First-principles data

ωB97X-D3(BJ) run on Ta(CH3)3Cl2 + HI → Ta(CH3)2Cl2I + CH4 TS (protolysis, gas phase), singlet reaction channel finished: length of the Ta-C bond being cleaved = 2.27 Å, Mayer bond order (MBO) of the Ta–C bond being broken = 0.87, length of the H-I bond being cleaved = 1.72 Å, Mayer bond order (MBO) of the H–I bond being broken = 0.69, length of the developing tantalum–iodine bond = 3.25 Å, Ta–I Mayer bond order (forming bond) = 0.33
HISS run on interstitial H near the Si(001)/HfO2 interface, 0.5 Å into the Si from interface 2, the lower (001) face of Si against HfO2, bonded to 1 O at charge +1, bonded to 2 Hf at charge -1 (remark: one site in one model; its depth differs with its charge; the same calculation in HSE06 missed its lab check) finished: effective correlation energy U_eff at charge state 0 = -3.19 eV
RPBE//r2SCAN+rVV10 run on clean RuAl(110), etch step CH3Cl(g) → CH3 (on 1 Al and 2 Ru) + Cl (on 2 Ru) (CH3Cl breaking its C-Cl bond), simulation cell with a 1.00 nm² cross-section parallel to the surface (remark: not checked against measurements; its electronic state is in doubt; r2SCAN+rVV10's magnetism here may be an artefact) finished: ΔE‡ relative to the adsorbed state = 0.74 eV, saddle-point energy relative to the separated reactants = 0.66 eV, reverse barrier = 1.86 eV
r2SCAN+rVV10 run on adsorbed PH3 on α-quartz SiO2(0001) carrying 9.7 F per square nanometre, molecularly adsorbed at 0.70 per nm² finished: surface distortion energy = 0.01 eV, adsorbate preparation energy = 0.00 eV, interaction energy of adsorbate and substrate frozen in their adsorbed geometries = -0.22 eV, non-local dispersion part of the adsorption energy = -0.11 eV, change in zero-point energy upon adsorption = 0.03 eV, highest harmonic wavenumber of the adsorbate = 2415 1/cm